IrRhGe2 [Pmc21], 1 + 1 superlattice by PBEsol → electronic density of states near the Fermi level (within about 0.4 eV) 0.485 states/eV per atom, maximum phonon frequency at Γ (simulation cell) 265.3 cm^-1
Nb5V5Cr2 [Pmma], 2 + 2 superlattice by PBEsol → electronic density of states near the Fermi level (within about 0.4 eV) 1.199 states/eV per atom
MnNi5 [Amm2] by LDA → electronic density of states near the Fermi level (within about 0.4 eV) 1.536 states/eV per atom, spin polarization near the Fermi level -18.75 %, max. atomic spin moment ms 2.805 μ_B
BaPtSnGe2 [I4mm] by PBEsol → electronic density of states near the Fermi level (within about 0.4 eV) 0.357 states/eV per atom, VRH shear modulus G 37.91 GPa, E_VRH 98.59 GPa, stiffness matrix element C11 132.0 GPa, stiffness matrix element C12 56.77 GPa, stiffness matrix element C13 58.60 GPa
Fe2CuCo2NiCdGa [P-4m2], 2/2 superlattice by r2SCAN → electronic density of states near the Fermi level (within about 0.4 eV) 0.512 states/eV per atom, spin polarization near the Fermi level -37.10 %, max. atomic spin moment ms 3.044 μ_B
Pd2AlCu [P4/mmm], 1/1 superlattice by LDA (VWN) → electronic density of states near the Fermi level (within about 0.4 eV) 0.210 states/eV per atom
MoP [P-6m2] by SCAN → electronic density of states near the Fermi level (within about 0.4 eV) 0.374 states/eV per atom
Zr2CuAsP [P3m1], 4 + 4 superlattice by HSE06 (remark: doubtful: the average over energy may be far from the value at the Fermi level itself, and can even change the other way) → electronic density of states near the Fermi level (within about 0.4 eV) 0.374 states/eV per atom